| formula | case | functional | remark | result |
|---|---|---|---|---|
| clean Si(001)-2×1 | band of the Si-H stretch of SiH bonded to three Si (one mode per cell) at the reacting site after the step SiH4(g) → SiH3* + H* (at the two atoms of one dimer (bare Si and bare Si)), 2.4 nm² cell | DFT-PBEsol | the product may have lower forms | harmonic wavenumber 2088 cm-1 |
| amorphous In-Ga-Zn oxide (In:Ga:Zn = 5:1:3) | O atom (bonded to 3 In; 2.62 Å from the defect) at an O vacancy holding one H (charge +1; as H on metal; the missing O was bonded to 3 In and 1 Zn; nearest metals Zn at 1.6 Å, In at 2.1 Å, In at 2.6 Å, Zn at 3.0 Å and In at 3.0 Å) | DFT-r2SCAN | such values missed their lab check; a learned potential made the glass | quadrupole coupling C_Q of ¹⁷O 4.34 MHz; field-gradient asymmetry η 0.80 |
| one Rh atom filling a single Sc vacancy 0.2 Å beneath the Al/Sc-terminated (111) facet of Al3Sc | - | BEEF-vdW on rescaled rev-vdW-DF2 geometries | the same calculation in rev-vdW-DF2 missed its lab check on pure metals | substitution energy (Rh taken from solid Rh, Sc returned to solid Sc) 0.04 eV; segregation energy (from the like site 4.9 Å deep, negative if this site is favored) -0.86 eV |
| amorphous indium zinc oxide with an atomic In:Zn ratio of 1:2 | O atom (bonded to 1 In and 3 Zn; 3.52 Å from the defect) at interstitial H (charge -1; as H on metal; nearest metals In at 1.9 Å, In at 1.9 Å, In at 3.1 Å, Zn at 3.1 Å and Zn at 3.2 Å) | LAK on r²SCAN geometries | such values missed their lab check; a learned potential made the glass; usually not the lowest form at this charge | quadrupole coupling C_Q of ¹⁷O -1.47 MHz |
| originally adsorbate-free amorphous InGaZnO4 following an uptake of 12.0 HF per nm² | 1.16 nm² slab cell | HSE06//r²SCAN+rVV10 | a rebuilt layer, which a real surface needn't reach; one patch of a glass that a learned potential made | shift of the vacuum level from the unmodified surface (against the potential deep in the slab) 1.01 eV |
| clean (0001) surface of ruthenium | full inhibitor layer of 1,2-ethanedithiol (bound by ethanedithiol → C2H5S2* + ½ H2), 1.57 nm² supercell, coverage of 3.2 molecules/nm² | r²SCAN+rVV10 | this method missed its lab check on layers' densities and losses | mean reaction energy per molecule -3.44 eV; reaction energy of putting back the most weakly held molecule -3.24 eV |
| gas-phase dissociative ionization e⁻ + ZrEtCl3 → ZrCl3 + C2H5⁺ + 2 e⁻ | - | r²SCAN-D4//ωB97X-D3(BJ) | not checked against measurements | thermochemical threshold energy at 0 K 10.93 eV |
| gaseous RuH(PF3) | name: hydrido(trifluorophosphine)ruthenium | ωB97M-V//ωB97X-D3(BJ) | - | change in the cation's energy on relaxing from the neutral's geometry -0.36 eV |
| Si–C bond cleavage in the SiC or SiCO cluster model Si(OH)3-CH2SiH3 by HF in aqueous solution | explicit solvation by 2 extra waters, 1 molar etchant, dissociative channel | PBE0-D3(BJ)/SMD//B3LYP-D4 | this method missed its lab check; the change with temperature is unreliable | log10 of the Eyring rate per bond in s⁻¹ (80 °C, 1 mol/L of etchant) -11.2 |
| O vacancy near the interface of SiO2 on the polar faces of 4H-SiC | 0.9 Å into the amorphous SiO2 from interface 1, the Si face, (0001), of 4H-SiC against SiO2, at a site bonded to 2 Si, Fermi level at the VBM of 4H-SiC, against O2 molecules | DFT-HSE06 | one site in one model; not checked against measurements | formation energy (charge +2) 4.81 eV; formation energy (charge +1) 5.75 eV; formation energy (charge 0) 5.51 eV |
| AlN (aluminum nitride) | Ni(Al) center, charge state 0, 3 unpaired spins | DFT-r2SCAN | - | distance from Ni to N (the 3 nearest N) 1.94 Å; stretching force constant between Ni and N (the 3 nearest N) 6.9 eV/Å²; distance from Ni to N (the 4th nearest N) 1.95 Å; stretching force constant between Ni and N (the 4th nearest N) 6.2 eV/Å² |
| bare Cu(100) | MoF6 adsorbed, 1.01 nm² cell, gas at 10 Pa | transition-state theory on optB88-vdW//r²SCAN+rVV10 | not checked against measurements | log10 of the equilibrium fractional coverage by the intact molecule, ignoring reactions (250 °C) 0.0 |